Computed values

1. amorphous Si3N4 with 4.3 NH2 and 4.3 NH per nm², tetrakis(dimethylamido)hafnium adsorbed on a full inhibitor layer of acetic acid (bound by AcOH + NH2* → C2H3O2* + NH3; 4.3 per nm²), less one molecule per cell,, 1.16 nm² cell: r²SCAN+rVV10 (remark: one patch of a glass that a learned potential made; the slab has a lower form) shortest hafnium–oxygen distance, from the molecule to an inhibitor 2.36 Å, Δz of the precursor's Hf from the undisturbed layer's top heavy atom, positive above it 1.8 Å, q_Bader of the adsorbed molecule 0.02 e
2. the aqueous cleavage of the Si-O bond of Si(OH)3-OSiH3 (a cluster model of SiO2) by HF2⁻, 2 further explicit waters, etchant at 1 mol/L, associative path: ωB97M-V/SMD//B3LYP-D4 (remark: this method missed its lab check) Gibbs energy ΔG of the post-reactive complex relative to the reactants at infinite separation (25 °C) 5.3 kJ/mol
3. gaseous MnOBr2, name: dibromooxomanganese: ωB97M-V//ωB97X-D3(BJ) lowest-energy spin multiplicity 4
4. conversion of adsorbed CH2CCHCH and adsorbed oxygen into adsorbed CHCHCCH and adsorbed OH on Ru(10-15): rev-vdW-DF2 (remark: this method missed its lab check) activation barrier with respect to the separately adsorbed reactants 1.34 eV
5. cleavage of hydrogen from surface-bound SiH2F2, with SiHF2 and H both staying adsorbed, on NbSi2(10-12) terminated by silicon: rev-vdW-DF2 Si-H bond length in the transition state (breaking bond) 2.02 Å, magnitude of the TS imaginary frequency with the slab atoms held fixed 563 cm⁻¹, net atomic Bader charges summed over the adsorbate in the transition state -0.73 e, ΔZPE‡ (forward) -0.07 eV
6. vanadium disilicide (space group No. 180), H_i migration, no tunneling, direction unspecified: r²SCAN + harmonic transition-state theory (remark: not checked against measurements) diffusion coefficient ratio D(²H)/D(¹H) at 100 °C 0.65, diffusion coefficient ratio D(²H)/D(¹H) at 400 °C 0.71, diffusion coefficient ratio D(²H)/D(¹H) at 800 °C 0.71
7. amorphous phase of In-Ga-Zn-O with 2:2:1 cation stoichiometry, O atom (bonded to 1 In, 1 Ga and 1 Zn; 2.56 Å from the defect) at interstitial H (charge -1; as H on metal; nearest metals In at 1.8 Å, In at 1.9 Å, Ga at 2.7 Å, Ga at 3.2 Å and In at 3.4 Å): r²SCAN (remark: not checked against measurements; a learned potential made the glass; usually not the lowest form at this charge; without the cell's charged background, about 0.2 eV higher per unit of positive charge; with the core hole its sign may differ) initial-state contribution to the O 1s binding energy shift from the average over O atoms in the defect-free film -0.88 eV, initial-state chemical shift of the O 1s XPS binding energy from the same atom's defect-free value -0.44 eV
8. polar orthorhombic ZrO2 (space group 29) with cation-site Lu at 6.25% and compensating O vacancies on 1.56% of the O sublattice, stress-free, one quasi-random Zr30Lu2O63 cell, uniform polarization reversal through the tetragonal structure: HSE06 on r²SCAN+rVV10 geometries (remark: not checked against measurements) polarization switching barrier 30.3 meV per formula unit
9. Pb2ZrTiO6 (space group R3m), Ta on Ti's site, with the pure elements as reservoirs: r²SCAN with HSE06 band edges (remark: not checked against measurements) midgap formation energy -0.36 eV, most stable charge state with the Fermi level at midgap 1 e
10. a-Ga2O3, O atom (bonded to 3 Ga at 1.90 to 2.13 Å), defect-free, quenched sample 4: LAK on r²SCAN geometries (remark: such values missed their lab check; a learned potential made the glass) ¹⁷O quadrupole coupling C_Q (eQV_zz/h) 4.95 MHz
11. amorphous InGaZnO4 of low density (4.75 g/cm³), Zn atom (bonded to 2 O; to 3 O without the defect; 1.61 Å from the defect) at an O vacancy (charge 0; the missing O was bonded to 2 In and 1 Zn; nearest metals Zn at 1.6 Å, In at 1.9 Å, In at 2.5 Å, Ga at 3.0 Å and Ga at 3.5 Å): LAK on r²SCAN geometries (remark: such values missed their lab check; a learned potential made the glass) ⁶⁷Zn C_Q 45.6 MHz
12. HfCo2Si2 (hafnium cobalt silicide) (space group No. 139): GGA-PBEsol (remark: not checked against measurements) SF, summed over both spins 25.1 Å⁻², average carrier speed at the Fermi level 4.96 ×10⁵ m/s, N(EF) 0.455 states/(eV atom)
13. CH3NH2* decomposition to CH3* and NH2* over the Si-terminated (210) facet of TiSi (lattice parameters ordered b < c < a): harmonic transition-state theory on optB88-vdW//rev-vdW-DF2 (remark: the same calculation in rev-vdW-DF2 missed its lab check on barriers) log10 of the forward rate coefficient in s⁻¹ at 200 °C -8.7, log10 of the forward rate coefficient in s⁻¹ at 300 °C -5.0, log10 of the forward rate coefficient in s⁻¹ at 400 °C -2.4, log10 of the reverse reaction rate per site in s⁻¹ at unit coverages and 300 °C -4.5, log10 of the reactive sticking coefficient at 300 °C -9.8
14. BN_ads → B_ads + N_ads step on Si-terminated TiSi2(111) with the C54 structure: harmonic transition-state theory on optB88-vdW//rev-vdW-DF2 (remark: the same calculation in rev-vdW-DF2 missed its lab check on barriers; the surface itself rearranges; the barrier may be too low, as DFT didn't follow the whole path) log10 of the forward rate coefficient in s⁻¹ at 200 °C -0.1, log10 of the forward rate coefficient in s⁻¹ at 300 °C 2.3, log10 of the forward rate coefficient in s⁻¹ at 400 °C 3.9, log10 of the reverse reaction rate per site in s⁻¹ at unit coverages and 300 °C 0.9
15. scandium trialuminide (space group No. 221), iridium at the aluminum position (Ir_Al), rich limits set by the pure elements or spontaneous vacancies, ignoring other compounds: RPBE on r²SCAN geometries (remark: not checked against measurements) Ir impurity formation energy in the Al-rich limit, referenced to bulk Ir -1.26 eV, Ir impurity formation energy in the Sc-rich limit, referenced to bulk Ir -1.84 eV
16. Cl-terminated Si(100)-(2×1), one Cl per surface dimer atom, reaction B2H6 → B2H5* + H* (opening one of the surface's Si-Si bonds), 1.18 nm² cell: optB88-vdW//r²SCAN+rVV10 (remark: not checked against measurements) ΔE, separated reactants → adsorbed products 0.80 eV
17. amorphous phase of In-Ga-Zn-O with 3:1:2 cation stoichiometry, Ga atom (neighbours O at 1.80, 1.87 and 1.88 Å; H at 1.67 Å; nearest metal Zn at 3.04 Å; 1.67 Å from the defect) at an O vacancy holding one H (charge 0; as H on metal; the missing O was bonded to 3 In and 1 Ga; nearest metals In at 2.0 Å, Ga at 2.1 Å, In at 2.2 Å, In at 2.3 Å and Zn at 3.2 Å): LAK on r²SCAN geometries (remark: a learned potential made the glass; it may ionize in a larger cell; this form is never the stable one in HSE06) s contribution to the local spin moment in the PAW sphere 0.011 electrons, p-projected spin density integrated over the atomic PAW sphere 0.022 electrons, d-orbital spin population in the atom's PAW sphere 0.005 electrons
18. gaseous Mo(NtBu)(NMe2), name: (tert-butylimido)(dimethylamido)molybdenum: ωB97M-V//ωB97X-D3(BJ) contribution of molybdenum 5s atomic orbitals to the molecular orbital holding the excess electron in the relaxed anion 62 %, contribution of molybdenum 4d atomic orbitals to the molecular orbital holding the excess electron in the relaxed anion 32 %, excess-electron orbital RMS radius (optimised anion) 2.2 Å
19. pseudomorphic Nb on Pt(100): RPBE (remark: the same calculation in r2SCAN+rVV10 missed its lab check on wetting) film growth energy per atom for ML 1 with unstrained bulk metal as the reference (negative sign = wetting) -0.27 eV, formation energy per atom of monolayer 2 relative to the unstrained bulk metal -0.29 eV, formation energy per atom of monolayer 3 relative to the unstrained bulk metal 0.28 eV, change in surface energy on adding the first monolayer, relative to the bulk metal -0.54 J/m², first-layer binding energy per atom with respect to isolated gas-phase atoms (positive if bound) 6.66 eV, overlayer-to-subsurface energy difference per atom, E_sub − E_surf, for the first ML capped by one substrate layer -1.71 eV
20. Mo(110) slab with a CH3C adsorbate layer, 1.12 nm² cell: r²SCAN+rVV10//rev-vdW-DF2 E_f per adsorbate at 0.9 nm⁻² (average, referenced to CH4(g) and H2(g)) 0.79 eV, E_f per adsorbate at 1.8 nm⁻² (average, referenced to CH4(g) and H2(g)) 0.77 eV, E_f per adsorbate at 3.6 nm⁻² (average, referenced to CH4(g) and H2(g)) 0.75 eV, E_f per adsorbate at 5.3 nm⁻² (average, referenced to CH4(g) and H2(g)) 0.92 eV, E_f per adsorbate at 7.1 nm⁻² (average, referenced to CH4(g) and H2(g)) 1.02 eV, E_f per adsorbate at 8.0 nm⁻² (average, referenced to CH4(g) and H2(g)) 1.15 eV
21. bare (111)-oriented iridium surface, F atom (bonded to Mo; F-Mo 1.84 Å; one of 2 alike) of intact adsorbed MoF6, coverage 0.98 per nm²: RPBE ΔSCF on r²SCAN+rVV10 geometries (remark: its lab check passed, but had no case like this; partly dissociated, with a bond stretched by over 18%) F 1s core-level binding energy relative to EF (calibrated against one experimental peak) 683.36 eV
22. ordered Hf0.5Zr0.5O2 (space group No. 7), copper at the hafnium position (Cu_Hf), polar orthorhombic phase, Hf and Zr in alternate (001) planes, charge 0, spin 3/2, about C1 symmetry, nucleus: O with 1 Cu at 1.98 Å, 1 Hf at 2.12 Å and 2 Zr at 2.14 to 2.27 Å, 1.98 Å from the atom with the most spin: r²SCAN on HSE06 geometries (remark: a lower, rearranged state exists; in a test radical the isotropic part was over 25% off the all-electron value) isotropic ¹⁷O hyperfine constant A_iso -20.6 MHz, electron–nuclear dipolar coupling constant T for ¹⁷O (A∥ = A_iso + 2T) -10.9 MHz
23. amorphous phase of In-Ga-Zn-O with 1:1:2 cation stoichiometry, O atom (bonded to 1 Ga and 2 Zn; to 1 Ga and 3 Zn without the defect; 3.53 Å from the defect) at interstitial H (charge +1; as a hydroxyl; nearest metals Zn at 2.3 Å, Zn at 2.6 Å, Zn at 2.6 Å, In at 2.7 Å and In at 2.8 Å): LAK on r²SCAN geometries (remark: such values missed their lab check; a learned potential made the glass) ¹⁷O quadrupole coupling C_Q (eQV_zz/h) -5.32 MHz
24. gas-phase dissociation HfCpBr⁺ → HfBr⁺ + Cp: ωB97M-V//ωB97X-D3(BJ) (remark: not checked against measurements; spin-contaminated) energy change on dissociation at 0 K 5.08 eV
25. extra gallium atom in fluorosilicate glass (SiOF) with F content of 7%, Fermi level at mid-gap: DD-PBE0 on r²SCAN geometries (remark: not checked against measurements; the glass is a bond-switching model) energetically favoured charge state 1 e
26. Ge(110) covered with hydrogen except at the reacting site, band of the bend of GeH bonded to three Ge (4 modes per cell) at the reacting site before the step GeH3* → GeH* + H2(g) (at two bonded surface atoms (Ge-GeH3 and Ge-H)), 1.4 nm² cell: GGA-PBEsol (remark: not checked against measurements) IIR per cell (E ⊥ surface) 2.6 km/mol
27. gaseous SiMe2(CF3), name: dimethyl(trifluoromethyl)silicon: r²SCAN-D4//ωB97X-D3(BJ) (remark: this method's mean absolute error is over its lab check's limit) adiabatic electron affinity Eea 1.53 eV
28. gas-phase dissociative ionization e⁻ + PMe2(iPr) → PMe2 + iPr⁺ + 2 e⁻: PBE0-D3(BJ)//ωB97X-D3(BJ) (remark: not checked against measurements) reaction threshold energy from thermochemistry at 0 K 10.12 eV
29. cubic yttrium oxide, fluorine at the oxygen position next to nitrogen at the oxygen position (F_O–N_O), charge 0, C1 symmetry: r²SCAN mean N–Y distance (defect N to 4 Y neighbours) 2.243 Å, mean F–Y distance (defect F to 2 Y neighbours) 2.337 Å, net integrated spin magnetization 0 μ_B
30. Al-doped rutile TiO2 with 1 Al replacing Ti and 1 interstitial H per 8 formula units, lowest arrangement found, (110) film at +2% biaxial strain, space group P1: r²SCAN+rVV10 (remark: not checked against measurements) Ti effective coordination number 5.5, Δr_max(Ti) from the ideal site 0.24 Å, Δr_max(O) from the ideal site 0.23 Å, average H–ligand bond length 0.980 Å, shortest H bond length 0.980 Å, H effective coordination number 1
31. gas-phase dissociative ionization e⁻ + Al(tBu) → Al⁺ + tBu + 2 e⁻: ωB97M-V//ωB97X-D3(BJ) (remark: not checked against measurements) reaction threshold energy from thermochemistry at 0 K 8.17 eV
32. thermal ALD process for Mo3Si with MoCl5 as the first precursor and Si2H6 as the second reactant on Si-terminated Mo3Si(110), doses: 10 Pa for 2 s then 100 Pa for 10 s, with 5 s purges: a mean-field microkinetic model on r²SCAN+rVV10//rev-vdW-DF2 (worse than guessing on published processes) (remark: this model missed its lab check; some by-products' volatility is assumed; self-limited growth, off the film's composition; the amount may depend on the film's assumed reach) net Mo deposition per ALD cycle at 300 °C 0.32 atoms/nm², net Si deposition per ALD cycle at 300 °C 0.65 atoms/nm², net Mo deposition per ALD cycle at 400 °C 2.8 atoms/nm², net Si deposition per ALD cycle at 400 °C 5.7 atoms/nm²